First-principles data

DFT (r2SCAN) gives S on O's site in rutile SnO2 in P42/mnm (neutral) a minimum sulfur–tin separation r_min of 2.31 Å, a S–Sn stretching force constant for the nearest Sn atom of 13.8 eV/Å², a S–Sn distance (2nd to 3rd nearest Sn atoms) of 2.34 Å, a S–Sn stretching force constant for the 2nd to 3rd nearest Sn atoms of 12.1 eV/Å², a minimum sulfur–oxygen separation r_min of 2.80 Å and a S–O stretching force constant for the nearest O atom of 4.1 eV/Å².